Within HISS+SOC, the (10-10) surface of Rh2In2Sn (space group P-3m1) (7.7 Å film) is found to have a vacuum work function of 4.57 eV.
Within PBEsol, the tetragonal MnCoZn2 (100) surface (space group I4/mmm) (3.6 Å slab) is found to have a vacuum work function of 4.26 eV.
Within r2SCAN+D3(BJ), the (010) surface of V3Cu (space group Cmmm) (9.7 Å film) is found to have a vacuum work function of 4.51 eV.
A two-dimensional (2D) nanosheet of monoclinic HfPtSe2Te2 (space group Cm) (3 monolayers) was studied in rVV10 (remark: doubtful), where its vacuum work function equals 5.03 eV.
Within optB86b-vdW, the trigonal La3P2S (11-20) surface (space group P-3m1) (10.5 Å slab) is found to have a vacuum work function of 2.99 eV.
Within LDA, a (100) slab of ScHfCu (thickness of about 8 Å, with substitution of the outermost Cu by Au) (remark: doubtful) is found to have a vacuum work function of 3.78 eV.
Within r2SCAN, the orthorhombic SrZnSb2 (001) surface (space group Pnma) (11.0 Å slab) is found to have a vacuum work function of 3.99 eV.
the rhombohedral YSc3Ni4 (10-10) surface (space group R-3m) (3.8 Å slab) was studied in r2SCAN+rVV10, where its vacuum work function equals 2.72 eV.
the hexagonal SrPdP (11-20) surface (space group P63/mmc) (10.2 Å slab) was studied in HSE06, where its vacuum work function equals 3.69 eV.
Within HSE06, a (110) slab of SrLa4Ag5 (thickness of about 8 Å, with substitution of the outermost Ag by Au) is found to have a vacuum work function of 2.85 eV.
the rhombohedral Zr6Fe7 (10-11) surface (space group R-3m) (12.7 Å slab) was studied in r2SCAN (remark: doubtful), where its vacuum work function equals 3.51 eV.
the monoclinic Zn2Cr3O8 (100) surface (space group C2/m) (14.2 Å slab) was studied in r2SCAN, where its vacuum work function equals 5.72 eV.
the tetragonal HfZr4Zn5 (110) surface (space group P4/mmm) (9.3 Å slab) was studied in SOGGA, where its vacuum work function equals 4.06 eV.
the orthorhombic ZrRh8Sb2 (001) surface (space group Immm) (12.1 Å slab) was studied in HSEsol, where its vacuum work function equals 5.01 eV.
the orthorhombic Cu2GeSTe2 (100) surface (space group Imm2) (8.3 Å slab) was studied in r2SCAN+SOC, where its vacuum work function equals 5.17 eV.
The (101) surface of CaY5Ru4 (space group P4/mmm) (10.0 Å film) was studied in PBEsol, where its vacuum work function equals 3.35 eV.
Within LDA, the rhombohedral Au6Cu7 (10-11) surface (space group R-3m) (8.4 Å slab) is found to have a vacuum work function of 5.04 eV.
the tetragonal Ti4CoSn (101) surface (space group P4/mcc) (6.0 Å slab) was studied in PBEsol, where its vacuum work function equals 4.03 eV.
The (100) surface of Ti2Ni (space group I4/mcm) (11.9 Å film) was studied in r2SCAN, where its vacuum work function equals 3.28 eV.
Substitutional aluminum on the silicon site in a sheet of silicon ditelluride (1 in every 8 substituted) was studied in HSE06, where its vacuum work function equals 5.57 eV.
Within PBEsol, the monoclinic FeNi3P2 (110) surface (space group C2/c) (13.5 Å slab) is found to have a vacuum work function of 4.87 eV.
the rhombohedral IrRh2Ni2Al5 (11-20) surface (space group R3m) (6.2 Å slab) was studied in r2SCAN, where its vacuum work function equals 4.93 eV.
the tetragonal CaIrFeGe2 (100) surface (space group I-4m2) (6.1 Å slab) was studied in SOGGA, where its vacuum work function equals 4.05 eV.
the monoclinic Zr2NiCu (001) surface (space group P21/m) (17.8 Å slab) was studied in r2SCAN, where its vacuum work function equals 2.99 eV.